We ran r²SCAN + transition-state theory with a kT/h prefactor on three-coordinated Si bonded to one Ge, one O and one Si near the interface of HfO2/SiO2 on Si0.75Ge0.25(001) biaxially strained to Si (0.6 Å into the Si0.75Ge0.25 from interface 1, the upper (001) face of Si0.75Ge0.25 against SiO2, total charge 0, reaction: Si-H → bare Si + H in a nearby bond) (remark: one path at one site in one model; the same calculation in HSE06 missed its lab check) and found that its log₁₀ of the forward reaction rate (s⁻¹) including zero-point energy at 125 °C is -25.6, its log₁₀ of the forward reaction rate (s⁻¹) including zero-point energy at 400 °C is -9.6, its log10(k_rev/s⁻¹) with zero-point energy correction at 125 °C is 3.2 and its log10(k_rev/s⁻¹) with zero-point energy correction at 400 °C is 7.4.